Computed values

compound  system  functional  remark  C_Q(¹⁷O) [MHz]
amorphous InGaZnO4 (cooled at 3 K/ps)  O atom (bonded to 1 In, 1 Ga and 1 Zn; 2.63 Å from the defect) at an O vacancy holding one H (charge +1; as H on metal; the missing O was bonded to 1 In, 1 Ga and 2 Zn; nearest metals Ga at 1.9 Å, Zn at 2.1 Å, Zn at 2.5 Å, In at 2.6 Å and Ga at 3.5 Å)  HSE06 on r2SCAN geometries  such values missed their lab check; a learned potential made the glass  6.34